Calculated properties

Compound & Symmetry & Case & Theory & Result \\
\hline
CoAgCu2 & P3m1 & Fe substituting for Co, 25% Fe & r²SCAN+rVV10 & density of electronic states g(E) within roughly 0.4 eV on either side of the Fermi level 0.467 states/eV per atom; spin polarisation near the Fermi level -44.16 %; total spin moment per cell 8.967 μB; maximum local spin moment 3.177 μB \\
NbRu$_6$Ti$_5$ & I4/mmm, no. 139 & Hf$_\text{Ti}$ center (site 3 of 3), 20% Hf-doped & vdW-DF-C09 & density of electronic states g(E) within roughly 0.4 eV on either side of the Fermi level 0.563 states/eV per atom \\